Calculated properties

polar o-ZrO2 with 6.25% of the cations replaced by Sb and 1.56% of the O sites left vacant as compensation, stress-free, one quasi-random Zr30Sb2O63 cell, single domain, axis 1 the long one and 3 along the polarization as counted from fluorite | GGA-PBEsol (remark: not checked against measurements) | d33 -2.1 pm/V | d31 -2.5 pm/V | d32 -3.1 pm/V | d15 -3.6 pm/V | d24 9.4 pm/V | d33,f (clamped film, along c) -3.95 pm/V
clean Mo(110), reaction [O]* + Mo(CO)6 → [O]Mo(CO)5* + CO at a full inhibitor layer of butanoic acid (bound by nPrCOOH → C4H7O* + O* + ½ H2; 3.9 per nm²), less one molecule per cell,, 1.54 nm² cell | rev-vdW-DF2//r²SCAN+rVV10 (remark: not checked against measurements; from a constrained structure, not a true saddle) | transition-state level, with the zero of energy at the separated reactants 0.36 eV | activation barrier from the adsorbed state 0.91 eV
zinc blende indium(III) phosphide, point defect Zr(In), charge +1, atom: P with 1 Zr at 2.53 Å and 3 In at 2.60 Å, 2.5 Å from the defect | r²SCAN ΔSCF (remark: such values missed their lab check, which had only other elements; one k-point can split like atoms by about 0.3 eV) | P 2p binding energy shift with respect to the pristine bulk 0.20 eV | initial-state P 2p binding-energy shift with respect to the pristine crystal 0.13 eV | ΔE_B(P 2p) due to final-state effects (vs. the pristine host) 0.07 eV
TiO2 (anatase, 8 f.u.) with Sc on 1 of the Ti sites and F on 1 of the O sites, lowest arrangement found, stress-free, space group Cmm2, the ideal anatase cell's axes a ≤ b, single domain at 0 K and fixed strain | GGA-PBEsol (remark: the same calculation in r2SCAN+rVV10 missed its lab check) | b-axis large-signal dielectric constant κ for a ±1 MV/cm field swing 72.9 | induced polarization ΔP along b at E = 1 MV/cm 6.37 μC cm⁻² | b-axis energy storage density (ESD) at 1 MV/cm 3.11 J/cm³
4H-silicon carbide, point defect As(Si), 4H polytype, quasi-cubic (k) Si site, charge +1, no free-carrier scattering, 1e20 defects/cm³ | HSE06 (partly with r²SCAN force constants) + T-matrix and Boltzmann transport (remark: the same calculation in r2SCAN missed its lab check on dopants that give free carriers; the defect's scattering is probably a little low) | mean defect scattering rate of 2 THz phonons 0.23 ns⁻¹ | mean defect scattering rate of 3 THz phonons 1.4 ns⁻¹ | mean defect scattering rate of 4 THz phonons 6.0 ns⁻¹ | mean defect scattering rate of 6 THz phonons 96 ns⁻¹ | mean defect scattering rate of 8 THz phonons 120 ns⁻¹ | mean defect scattering rate of 12 THz phonons 51 ns⁻¹
gaseous ZrMeF⁻, doublet, anion of: fluoro(methyl)zirconium | ωB97X-D3(BJ) | net Hirshfeld charge on the Zr atom -0.24 e | Hirshfeld fragment charge of the CH3 ligand -0.40 e | net Hirshfeld charge on the F atom -0.35 e | net Hirshfeld spin population at the Zr site 0.98 | Hirshfeld spin population on CH₃ 0.01 | net Hirshfeld spin population at the F site 0.01
a-InGaZnO (In:Ga:Zn = 3:2:1), In atom (bonded to 5 O at 2.10 to 2.24 Å), defect-free, quenched sample 2 | HSE06 on r²SCAN geometries (remark: such values missed their lab check, which had only other elements; a learned potential made the glass) | C_Q(¹¹⁵In) 243 MHz
surface reaction Al(CH3)Cl_ads → AlCl_ads + CH3_ads over Ru(0001) | harmonic transition-state theory on RPBE//rev-vdW-DF2 (remark: no saddle was found on the path) | log10 of the forward rate constant in s⁻¹ at 200 °C 9.9 | log10 of the forward rate constant in s⁻¹ at 300 °C 10.4 | log10 of the forward rate constant in s⁻¹ at 400 °C 10.8 | log10 of the backward rate constant in site⁻¹ s⁻¹ at 300 °C and unit coverages 9.3